Calculated properties

- V2WSi6 (C222), (001) surface, 12.7 Å film: PBEsol magnetization M 0.10 μB per atom